Task: estimate the HSE result for Ti on Ga's site in amorphous Ga2O3 (remark: this method missed its lab check; a learned potential made the glass).
Answer: standard deviation of the vertical 0 → +1 trap level above the valence band edge, taken over sites 0.26 eV

Task: estimate the r2SCAN+rVV10 result for amorphous In41Si24Ga22Sn13 oxide (remark: a learned potential made the glass; this method failed its lab check; its conductivities tend to be low).
Answer: Allen-Feldman thermal conductivity at 100 K 0.391 W/mK, Allen-Feldman thermal conductivity at 150 K 0.503 W/mK, Allen-Feldman thermal conductivity at 200 K 0.577 W/mK, Allen-Feldman thermal conductivity at 250 K 0.627 W/mK, Allen-Feldman thermal conductivity at 400 K 0.706 W/mK and Allen-Feldman thermal conductivity at 500 K 0.731 W/mK